Computed values

* GaLu2SbO7 (Imma, No. 74), 121Sb Mössbauer parameters: DFT (r2SCAN) δIS (Sb, rel. to InSb) 8.06 mm/s, Sb quadrupole coupling constant -6.22 mm/s, EFG Vzz (Sb) 14.2 ×10²¹ V/m², antimony electric field gradient (EFG) asymmetry parameter 0.33
* Y8SbTe4Se3 (R-3m, No. 166), 121Sb Mössbauer parameters: r2SCAN+rVV10 δIS (Sb, rel. to InSb) 1.76 mm/s, Sb quadrupole coupling constant 0.26 mm/s, EFG Vzz (Sb) -0.60 ×10²¹ V/m², antimony electric field gradient (EFG) asymmetry parameter 0.00
* Ca2Ba3Sb3 (P6_3/mcm, No. 193), 121Sb Mössbauer parameters: r2SCAN+rVV10 δIS (Sb, rel. to InSb) 1.06 mm/s, Sb quadrupole coupling constant 5.71 mm/s, EFG Vzz (Sb) -13.0 ×10²¹ V/m², antimony electric field gradient (EFG) asymmetry parameter 0.45
* MoSbOF9 (P2_1/c, No. 14), 121Sb Mössbauer parameters: r2SCAN+rVV10 δIS (Sb, rel. to InSb) 9.67 mm/s, Sb quadrupole coupling constant -9.58 mm/s, EFG Vzz (Sb) 21.9 ×10²¹ V/m², antimony electric field gradient (EFG) asymmetry parameter 0.03
* USbAs (P4/nmm, No. 129), 121Sb Mössbauer parameters: DFT (r2SCAN) δIS (Sb, rel. to InSb) -0.84 mm/s, Sb quadrupole coupling constant 13.78 mm/s, EFG Vzz (Sb) -31.4 ×10²¹ V/m², antimony electric field gradient (EFG) asymmetry parameter 0.04
* ordered Rb0.5Li0.5SbCl4 (P-1, No. 2), 121Sb Mössbauer parameters: r2SCAN+rVV10 δIS (Sb, rel. to InSb) -7.09 mm/s, Sb quadrupole coupling constant 7.43 mm/s, EFG Vzz (Sb) -16.9 ×10²¹ V/m², antimony electric field gradient (EFG) asymmetry parameter 0.56
* Pt2Sb (Cmc2_1, No. 36), 121Sb Mössbauer parameters: DFT (r2SCAN) δIS (Sb, rel. to InSb) 0.14 mm/s, Sb quadrupole coupling constant 1.01 mm/s, EFG Vzz (Sb) 2.31 ×10²¹ V/m², antimony electric field gradient (EFG) asymmetry parameter 0.98
* Cd2SbBr (I-42d, No. 122), 121Sb Mössbauer parameters: r2SCAN+rVV10 δIS (Sb, rel. to InSb) 1.03 mm/s, Sb quadrupole coupling constant 0.07 mm/s, EFG Vzz (Sb) -0.17 ×10²¹ V/m², antimony electric field gradient (EFG) asymmetry parameter 0.00
* Mg14AlSb (P-6m2), 121Sb Mössbauer spectrum: DFT (r2SCAN) δIS (Sb, rel. to InSb) -0.96 mm/s, Sb quadrupole coupling constant -3.18 mm/s, EFG Vzz (Sb) 7.26 ×10²¹ V/m², antimony electric field gradient (EFG) asymmetry parameter 0.00
* LuCd2SbO6 (R3), 121Sb Mössbauer spectrum: DFT (r2SCAN) δIS (Sb, rel. to InSb) 8.18 mm/s, Sb quadrupole coupling constant -0.11 mm/s, EFG Vzz (Sb) 0.26 ×10²¹ V/m², antimony electric field gradient (EFG) asymmetry parameter 0.00
* AlBaSbSe4 (P2_1/m, No. 11), 121Sb Mössbauer parameters: r2SCAN+rVV10 δIS (Sb, rel. to InSb) -5.91 mm/s, Sb quadrupole coupling constant 7.20 mm/s, EFG Vzz (Sb) -16.4 ×10²¹ V/m², antimony electric field gradient (EFG) asymmetry parameter 0.48
* BiAu2Na4Sb (Amm2, No. 38), 121Sb Mössbauer parameters: r2SCAN+rVV10 δIS (Sb, rel. to InSb) 0.75 mm/s, Sb quadrupole coupling constant 6.27 mm/s, EFG Vzz (Sb) -14.3 ×10²¹ V/m², antimony electric field gradient (EFG) asymmetry parameter 0.28
* HfZrSb (P4/nmm), 121Sb Mössbauer spectrum: DFT (r2SCAN) δIS (Sb, rel. to InSb) 2.54 mm/s, Sb quadrupole coupling constant 0.87 mm/s, EFG Vzz (Sb) -1.98 ×10²¹ V/m², antimony electric field gradient (EFG) asymmetry parameter 0.00
* Pd6ZrSb (P4/mmm, No. 123), 121Sb Mössbauer parameters: DFT (r2SCAN) δIS (Sb, rel. to InSb) 1.11 mm/s, Sb quadrupole coupling constant -0.87 mm/s, EFG Vzz (Sb) 1.98 ×10²¹ V/m², antimony electric field gradient (EFG) asymmetry parameter 0.00
* Ag5La6Sb (Immm, No. 71), 121Sb Mössbauer parameters: DFT (r2SCAN) δIS (Sb, rel. to InSb) 1.07 mm/s, Sb quadrupole coupling constant 0.81 mm/s, EFG Vzz (Sb) -1.85 ×10²¹ V/m², antimony electric field gradient (EFG) asymmetry parameter 0.11
* Ca2NaSbO (P4/mmm, No. 123), 121Sb Mössbauer parameters: DFT (r2SCAN) δIS (Sb, rel. to InSb) 1.91 mm/s, Sb quadrupole coupling constant -1.68 mm/s, EFG Vzz (Sb) 3.83 ×10²¹ V/m², antimony electric field gradient (EFG) asymmetry parameter 0.00
* Hf4C2SbTe (P-6m2, No. 187), 121Sb Mössbauer parameters: DFT (r2SCAN) δIS (Sb, rel. to InSb) 0.81 mm/s, Sb quadrupole coupling constant 5.70 mm/s, EFG Vzz (Sb) -13.0 ×10²¹ V/m², antimony electric field gradient (EFG) asymmetry parameter 0.00
* Pd2FrSb (Pmmn, No. 59), 121Sb Mössbauer parameters: r2SCAN+rVV10 δIS (Sb, rel. to InSb) 1.72 mm/s, Sb quadrupole coupling constant 2.02 mm/s, EFG Vzz (Sb) -4.60 ×10²¹ V/m², antimony electric field gradient (EFG) asymmetry parameter 0.91
* Pb2Tl3SbS6 (C2/m, No. 12), 121Sb Mössbauer parameters: r2SCAN+rVV10 δIS (Sb, rel. to InSb) 1.84 mm/s, Sb quadrupole coupling constant -2.55 mm/s, EFG Vzz (Sb) 5.83 ×10²¹ V/m², antimony electric field gradient (EFG) asymmetry parameter 0.19
* Rh4BaSb2O12 (I4/m, No. 87), 121Sb Mössbauer parameters: DFT (r2SCAN) δIS (Sb, rel. to InSb) 5.76 mm/s, Sb quadrupole coupling constant -3.08 mm/s, EFG Vzz (Sb) 7.03 ×10²¹ V/m², antimony electric field gradient (EFG) asymmetry parameter 0.21
* LiSbOS (Pca2_1, No. 29), 121Sb Mössbauer parameters: r2SCAN+rVV10 δIS (Sb, rel. to InSb) -3.69 mm/s, Sb quadrupole coupling constant 14.88 mm/s, EFG Vzz (Sb) -33.9 ×10²¹ V/m², antimony electric field gradient (EFG) asymmetry parameter 0.42
* SnAg4Sb (P4mm, No. 99), 121Sb Mössbauer parameters: DFT (r2SCAN) δIS (Sb, rel. to InSb) -1.59 mm/s, Sb quadrupole coupling constant 1.73 mm/s, EFG Vzz (Sb) -3.96 ×10²¹ V/m², antimony electric field gradient (EFG) asymmetry parameter 0.01
* Ca3YSb2 (Immm), 121Sb Mössbauer spectrum: r2SCAN+rVV10 δIS (Sb, rel. to InSb) 1.69 mm/s, Sb quadrupole coupling constant -1.15 mm/s, EFG Vzz (Sb) 2.63 ×10²¹ V/m², antimony electric field gradient (EFG) asymmetry parameter 0.87
* BaSb2Te4 (Fdd2, No. 43), 121Sb Mössbauer parameters: r2SCAN+rVV10 δIS (Sb, rel. to InSb) -5.63 mm/s, Sb quadrupole coupling constant 4.97 mm/s, EFG Vzz (Sb) -11.3 ×10²¹ V/m², antimony electric field gradient (EFG) asymmetry parameter 0.50
* ZnSr2SbO6 (R-3, No. 148), 121Sb Mössbauer parameters: DFT (r2SCAN) δIS (Sb, rel. to InSb) 8.12 mm/s, Sb quadrupole coupling constant -0.51 mm/s, EFG Vzz (Sb) 1.15 ×10²¹ V/m², antimony electric field gradient (EFG) asymmetry parameter 0.00
* GaFeSbO6 (C2/c, No. 15), 121Sb Mössbauer parameters: DFT (r2SCAN) δIS (Sb, rel. to InSb) 7.78 mm/s, Sb quadrupole coupling constant 3.31 mm/s, EFG Vzz (Sb) -7.55 ×10²¹ V/m², antimony electric field gradient (EFG) asymmetry parameter 0.72
* Li6KSbO6 (R-3m, No. 166), 121Sb Mössbauer parameters: DFT (r2SCAN) δIS (Sb, rel. to InSb) 7.87 mm/s, Sb quadrupole coupling constant -1.36 mm/s, EFG Vzz (Sb) 3.10 ×10²¹ V/m², antimony electric field gradient (EFG) asymmetry parameter 0.00
* EuCs3Sb2O6 (P-3m1, No. 164), 121Sb Mössbauer parameters: DFT (r2SCAN) δIS (Sb, rel. to InSb) 0.60 mm/s, Sb quadrupole coupling constant 12.08 mm/s, EFG Vzz (Sb) -27.6 ×10²¹ V/m², antimony electric field gradient (EFG) asymmetry parameter 0.00
* TiTl3Sb3S8 (R-3m, No. 166), 121Sb Mössbauer parameters: r2SCAN+rVV10 δIS (Sb, rel. to InSb) -7.90 mm/s, Sb quadrupole coupling constant 0.86 mm/s, EFG Vzz (Sb) -1.96 ×10²¹ V/m², antimony electric field gradient (EFG) asymmetry parameter 0.70
* PdSbO4 (Cmmm, No. 65), 121Sb Mössbauer parameters: DFT (r2SCAN) δIS (Sb, rel. to InSb) 6.19 mm/s, Sb quadrupole coupling constant -5.62 mm/s, EFG Vzz (Sb) 12.8 ×10²¹ V/m², antimony electric field gradient (EFG) asymmetry parameter 0.85
* Ni7MgSb2 (I4/mmm, No. 139), 121Sb Mössbauer parameters: DFT (r2SCAN) δIS (Sb, rel. to InSb) 1.94 mm/s, Sb quadrupole coupling constant 4.17 mm/s, EFG Vzz (Sb) -9.50 ×10²¹ V/m², antimony electric field gradient (EFG) asymmetry parameter 0.00
* Cs3Pu3SbS8 (R-3m), 121Sb Mössbauer spectrum: r2SCAN+rVV10 δIS (Sb, rel. to InSb) -8.56 mm/s, Sb quadrupole coupling constant 1.50 mm/s, EFG Vzz (Sb) -3.43 ×10²¹ V/m², antimony electric field gradient (EFG) asymmetry parameter 0.00